- LiMgVO4 [I-4]: PBE0 net magnetic moment 0.00 μB/atom
- ordered Mg0.5Hg0.5Te [I-42d, No. 122]: HSE06 with spin-orbit coupling calculated band gap 1.34 eV